DFT results

When ordered PdPtSi0.75Ge0.25 [I4mm] is calculated with SOGGA, the volume is 14.8 Å³/atom.

When SrCa3Y2O6 [Cm] is calculated with PBEsol, the volume is 13.9 Å³/atom.